Calculated properties

Crystal  Space group  System  Functional  Remark  Result
polar orthorhombic Hf0.5Zr0.5O2 (space group 29) with cation-site Ba at 3.12% and compensating O vacancies on 1.56% of the O sublattice  -  (111) film, +3% biaxial strain, Zr16Hf15BaO63 SQS cell, homogeneous polarization switching via Pbcm with O crossing the cation planes  HSE06 on r²SCAN+rVV10 geometries  -  theoretical E_gap (at the transition state) 5.1 eV
N-incorporated SiO2 on the polar surfaces of 4H-SiC  -  O atom (bonded to 1 C at 1.42 Å and 1 Si at 1.62 Å with an angle of 138°; 3.0 Å from the defect's centre; 0.6 Å into the amorphous SiO2 from the interface at the C face (000-1) of 4H-SiC) at interstitial H (charge +1; 0.2 Å into the amorphous SiO2 from the interface at the C face (000-1) of 4H-SiC) in a stack  PBEsol ΔSCF on HSE06 geometries  atoms' shifts narrowly missed their lab check; one small model of the interface  O 1s binding energy shift with respect to the same atom without the defect 0.46 eV; O 1s core-level shift in the initial-state approximation, with respect to the same atom in the absence of the defect 0.49 eV; O 1s ΔBE, final-state part (with defect minus without, same atom) -0.03 eV
hydroxylated monoclinic HfO2(-111), with 2.3 terminal OH and 2.3 bridging OH per nm²  -  N atom (in C8H19N2OW; bonded to C and W) of the adsorbed product of the step O-W(NtBu)2(NMe2)* + H2O → O-W(NtBu)2(OH)* + HNMe2 (earlier: W(NtBu)2(NMe2)2 binds at O-H and loses NMe2 as HNMe2), coverage 0.76 per nm²  r²SCAN ΔSCF on r²SCAN+rVV10 geometries  its lab check passed, but had no case like this; the product may have lower forms  N 1s binding energy (referenced to the vacuum level of the adsorbate-free surface, calibrated to one measured line) 402.59 eV
aqueous-phase [Sn(HPO4)(OH)3(H2O)2]−  -  octahedral, singlet, ligand bound by 1 phosphoryl O, protonated at phosphoryl O; ligand, in any protonation state: phosphate  ωB97M-V/SMD//B3LYP-D4 with no outer waters  -  Sn–ligand phosphoryl O Wiberg bond index 0.47; minimum tin–hydroxide Wiberg bond index 0.60; highest WBI among the Sn–OH bonds 0.61; WBI(Sn–OH₂) 0.30
near-interface P–H complex (P on the Si site) in HfO2/Si(001)  -  3.1 Å deep in Si, interface 1, top HfO2/Si(001) interface  HISS  one site in one model; one charge is only metastable; its depth differs with its charge; the same calculation in HSE06 missed its lab check  (+2/+1) charge transition level above the Si VBM 2.57 eV; (+2/0) charge transition level above the Si VBM 1.45 eV; (0/-2) charge transition level above the Si VBM 2.07 eV
Si  -  interstitial cobalt atom adjacent to substitutional zinc, charge 0, spin 1/2, about Cs symmetry, nucleus: Si with 4 Si at 2.36 to 2.39 Å and 1 Co at 2.81 Å, 2.81 Å from the atom with the most spin, mean of 2 alike  HSE06 hybrid DFT  the ground state is unsure; may be spin-contaminated  spin density integrated over the atom's Voronoi cell -0.008 electrons; spin-up minus spin-down s occupation in the atom's PAW sphere 0.002 electrons; PAW-sphere p spin population of the atom -0.006 electrons; atomic d spin population ρ_d (PAW sphere) 0.002 electrons
amorphous In-Ga-Zn oxide (In:Ga:Zn = 2:1:1)  -  Ga atom (neighbours O at 1.82, 1.84 and 1.90 Å; H at 1.60 Å; nearest metal Ga at 3.06 Å; 1.6 Å from the defect) at an O vacancy holding one H (charge -1; as H on metal; the missing O was bonded to 2 In and 1 Ga; nearest metals In at 2.0 Å, In at 2.1 Å, Ga at 2.1 Å, Zn at 2.7 Å and Zn at 3.2 Å)  r2SCAN meta-GGA  not checked against measurements; a learned potential made the glass; it may ionize in a larger cell; metals trap two of the electrons, and in HSE06 such forms are almost never as stable as charge +1; without the cell's charged background, about 0.2 eV higher per unit of positive charge; with the core hole its sign may differ  Ga 1s binding energy shift in the initial-state approximation, relative to the Ga mean in the pristine film 0.01 eV; Ga 1s BE shift (initial state only, same atom, defective minus pristine) 0.03 eV
the reaction Ir(C2H4)2(Cp)* + H* → Ir(C2H4)2* + CpH* on Ir(100)  -  -  harmonic transition-state theory on r²SCAN+rVV10//rev-vdW-DF2  the same calculation in rev-vdW-DF2 missed its lab check on barriers; only an estimate, as no saddle converged  common logarithm of the rate constant of the forward reaction in s⁻¹ per site, at 200 °C and unit coverages 8.1; common logarithm of the rate constant of the forward reaction in s⁻¹ per site, at 300 °C and unit coverages 8.8; common logarithm of the rate constant of the forward reaction in s⁻¹ per site, at 400 °C and unit coverages 9.3
reaction 5 Mo((CH3)3CN)2(N(CH3)2)2(g) + 3 SiH4(g) → Mo5Si3(s) + 10 CH3C(CH2)CH3(g) + 20 HCN(g) + 31 H2(g)  -  -  rev-vdW-DF2  this method missed its lab check, putting depositions too far uphill  electronic energy change of the reaction, ΔE 40.90 eV; Gibbs free energy change at 200 °C for gaseous reactants and products each at 1 bar -2.25 eV; Gibbs free energy change at 300 °C for gaseous reactants and products each at 1 bar -9.67 eV; Gibbs free energy change at 400 °C for gaseous reactants and products each at 1 bar -17.16 eV
trigonal SnS2  P-3m1, #164  1T, tensile strain along [10-10] with all other stresses allowed to relax  r²SCAN+rVV10  past the first instability in r2SCAN+rVV10  gap between the layers (at 15% tensile strain) 2.833 Å; gap between the layers (at 17.5% tensile strain) 2.797 Å; gap between the layers (at 18.8% tensile strain) 2.776 Å; gap between the layers (at 20% tensile strain) 2.785 Å
first transition state in the aqueous cleavage of the Si-O bond of Si(OH)2-O in the ring Si(OH)2O(SiH2O)4 (a cluster model of SiO2) by HF with H3PO4  -  3 further explicit waters, etchant at 1 mol/L, its parts already together, associative path; at this point: Si-F forms and H transfer  ωB97M-V/SMD//B3LYP-D4  -  bond order (Wiberg) of the Si–O linkage to the departing fragment 0.68; IAO partial charge of the central Si 1.91 e; IAO charge on the leaving O -1.00 e; Wiberg index for the partially formed Si-F bond 0.25
GaN(10-10) surface, no adsorbates or surface termination groups  -  reaction H2 → H* + H* (dissociative adsorption), lateral cell area of 0.99 nm²  r²SCAN+rVV10  this method missed its lab check on barriers  activation energy from the adsorbed state 0.10 eV; E_TS relative to separated reactants -0.08 eV; reverse barrier 1.37 eV; overall activation energy, largest rise from any state to a later one 0.10 eV